MnNi2P2 (I4/mmm)
functional: r2SCAN+rVV10
density: 6.17 g/cm³
energy above competing phases: 129 meV/atom
cohesive energy: 4.54 eV/atom
states at Fermi level: 0.34 per eV per atom

beta-SrAl2O4 (P6_322)
functional: r²SCAN
density: 3.49 g/cm³
energy above competing phases: 44 meV/atom
cohesive energy: 6.18 eV/atom

CrTiF5 (C2/m)
functional: GGA-PBE
density: 3.09 g/cm³
energy above competing phases: 75 meV/atom
cohesive energy: 5.02 eV/atom
states at Fermi level: 0.29 per eV per atom

cubic CaF2
functional: r2SCAN+rVV10
density: 3.26 g/cm³
energy above competing phases: -1385 meV/atom
cohesive energy: 5.62 eV/atom
experiment: density 3.18 g/cm³ (natural), cohesive energy 5.35 eV per atom